[r2SCAN+rVV10] adsorbate-free β-Ga₂O₃(010), reaction Ga* + CH3COOH(g) → Ga(CH3COO)* + H* (on O) at a top Ga atom (originally bonded to 3 O), A = 1.37 nm² per surface cell (remark: not checked against measurements; the surface is metastable, as it has a lower form): reaction energy of the ligand's uptake = -3.59 eV
[RPBE//r2SCAN+rVV10] amorphous HfO2 with 6.7 F per nm², reaction Hf(OCH3)* + F* + CH3OH(g) → Hf(OCH3)2* + HF(g) at a top Hf atom (originally bonded to 5 F and 1 O), 1.19 nm² cell (remark: not checked against measurements; one patch of a glass that a learned potential made; the surface is metastable, as it has a lower form): reaction energy of the ligand's uptake = 0.40 eV
[HSE06-D3(BJ)//r2SCAN+rVV10] fluorinated wurtzite ZnO(10-10) with 11.9 F/nm², reaction ZnCl* + F* + SiCl4(g) → ZnCl2* + SiFCl3(g) at a top Zn atom (originally bonded to 4 F and 1 O), A = 1.34 nm² per surface cell (remark: not checked against measurements; a state may be metastable; the surface is metastable, as it has a lower form): reaction energy of the ligand's uptake = -0.99 eV
[RPBE//r2SCAN+rVV10] fluorinated (110)-oriented rutile SnO₂ with a surface fluorine concentration of 9.3 atoms nm⁻², reaction SnH2* + F* + H2(g) → SnH3* + HF(g) at a top Sn atom (originally bonded to 5 O and 1 F), A = 1.29 nm² per surface cell (remark: not checked against measurements; a state may be metastable; sensitive to the slab's thickness): reaction energy of the ligand's uptake = 0.82 eV
[ωB97M-V//r2SCAN+rVV10] (100) HfF₄ surface, reaction HfBr2* + F* + HBr(g) → HfBr3* + HF(g) at a top Hf atom (originally bonded to 6 F), A = 1.52 nm² per surface cell (remark: not checked against measurements; a state may be metastable): reaction energy of the ligand's uptake = 0.63 eV
[HSE06-D3(BJ)//r2SCAN+rVV10] NiCl2(10-14), reaction Ni* + Cl* + C2H6(g) → Ni(C2H5)* + HCl(g) at a top Ni atom (originally bonded to 5 Cl), 1.44 nm² cell (remark: not checked against measurements; another spin state is close in energy): reaction energy of the ligand's uptake = 2.52 eV
[HSE06-D3(BJ)//r2SCAN+rVV10] fluorinated anatase TiO2(101), with 10.3 F per nm², reaction Ti* + F* + Sn(acac)2(g) → Ti(acac)* + SnF(acac)(g) at a top Ti atom (originally bonded to 4 O and 2 F), 1.16 nm² cell (remark: not checked against measurements): reaction energy of the ligand's uptake = -0.45 eV
[HSE06-D3(BJ)//r2SCAN+rVV10] CoCl2(10-14), reaction Co* + Cl* + C2H6(g) → Co(C2H5)* + HCl(g) at a top Co atom (originally bonded to 5 Cl), 1.49 nm² cell (remark: not checked against measurements; another spin state is close in energy; its electronic state is in doubt): reaction energy of the ligand's uptake = 3.27 eV
[rev-vdW-DF2//r2SCAN+rVV10] ScF₃(100) surface at a six-coordinate site, reaction Sc(acac)* + F* + Sn(acac)2(g) → Sc(acac)2* + SnF(acac)(g) at a top Sc atom (originally bonded to 6 F), A = 1.62 nm² per surface cell (remark: not checked against measurements; a state may be metastable; crowded by its periodic images): reaction energy of the ligand's uptake = -0.02 eV
[RPBE//r2SCAN+rVV10] fluorinated alpha-Al₂O₃(0001), 10.2 F/nm², reaction Al* + F* + HI(g) → AlI* + HF(g) at a top Al atom (originally bonded to 3 F and 3 O), after surface restructuring, in a cell of 1.37 nm² (remark: not checked against measurements; the starting site has a lower form; the surface has many rebuilt forms, and lower ones may exist): reaction energy of the ligand's uptake = 0.57 eV
[rev-vdW-DF2//r2SCAN+rVV10] (10-14) MnCl₂ surface, reaction Mn(CH3)* + Cl* + CH4(g) → Mn(CH3)2* + HCl(g) at a top Mn atom (originally bonded to 5 Cl), A = 1.58 nm² per surface cell (remark: not checked against measurements; a state may be metastable): reaction energy of the ligand's uptake = 2.52 eV
[HSE06-D3(BJ)//r2SCAN+rVV10] β-ZrF₄ (100) surface, reaction Zr* + F* + Zn(C2H5)2(g) → Zr(C2H5)* + ZnF(C2H5)(g) at a top Zr atom (originally bonded to 6 F), A = 1.54 nm² per surface cell (remark: not checked against measurements): reaction energy of the ligand's uptake = 0.79 eV